Calculated properties

According to HSE12s, Al4CN2O (I-42m) has a calculated smallest direct gap of 3.667 eV.
According to PBEsol, Ta₄Au (I4/m, #87) has a density of states within about 0.2 eV of the Fermi level of 0.854 states/eV per atom.
According to PET-OMat-S (machine-learned potential), monostrontium ruthenate (SrRuO₃) (I4/mcm, #140) (-0.5% biaxial strain in the (110) plane) has a lowest optical phonon at the zone centre (negative if imaginary) of -83.07 cm⁻¹.
At the PBEsol level, CdPb3S2Se2 (Pmm2) (remark: without LO-TO splitting) shows a highest zone-center phonon frequency of 199 cm-1.
According to HISS, MgBiO₃ (R-3, #148) (-2% biaxial strain in the (10-10) plane) has a lowest optical phonon at the zone centre (negative if imaginary) of 102.4 cm⁻¹.
At the WC level, RbBrF6 (R-3m) (+1.5% biaxial strain in the (10-10) plane) shows a volume of 17.1 Å³/atom.
At the PBEsol level, Mo₂TaVC₂ (Cm, #8) shows a calculated band gap of 0.00 eV.
According to PBEsol+DMFT, TiIr2 (Cmmm) has a largest lasting moment of a d shell in the paramagnet of 0.056 μB, a largest instantaneous moment of a d shell of 1.564 μB and a mass enhancement of the quasiparticles of 1.033.
According to r2SCAN+SOC, chromium disilicide (CrSi₂) (P4/mmm, #123) (remark: not the ground state) has a density of states within about 0.2 eV of the Fermi level of 0.253 states/eV per atom, a largest spin moment on one atom of 1.926 μB and a largest orbital moment on one atom, in size of 0.001 μB.
At the r2SCAN level, ZrPd₆Sb (P4/mmm, #123) shows a resistivity from phonons at 300 K (in the basal plane) of 40.51 μΩ cm, a resistivity from phonons at 300 K (along c) of 58.80 μΩ cm, an electron-phonon coupling constant λ of 0.426 and an electrons' mean free path at 300 K of 4.535 nm.
According to HSEsol, SrIn₂H₂ (P-3m1, #164) has a density of states within about 0.2 eV of the Fermi level of 0.035 states/eV per atom, a shear modulus (Hill average) of 31.86 GPa, a Young's modulus (Hill average) of 76.12 GPa, an elastic constant C11 of 109.5 GPa, an elastic constant C12 of 36.67 GPa and an elastic constant C13 of 16.11 GPa.
At the r2SCAN+D3(BJ) level, TiPt₂Se₅Te (Cm, #8) (on the lattice of ZrPt2Se5Te) (remark: without LO-TO splitting) shows a highest zone-center phonon frequency of 296 cm-1.
According to RPA@r2SCAN, AlAgZn (P-6m2) has a formation energy of 0.11 eV/atom.
At the r2SCAN level, KGdPo2 (P63/mmc) shows a bulk modulus of 26 GPa.
At the BEEF-vdW level, D022 niobium trialuminide (I4/mmm, #139) shows a volume of 16.0 Å³/atom.
At the PET-MAD-S 1.6 (machine-learned potential) level, Ca₂AuZn₃ (R-3m, #166) shows an elastic constant C44 of 30.14 GPa, a Poisson's ratio (Hill average) of 0.290, a longitudinal speed of sound in a polycrystal of 3.833 km/s, a transverse speed of sound in a polycrystal of 2.086 km/s and an elastic Debye temperature of 255.8 K.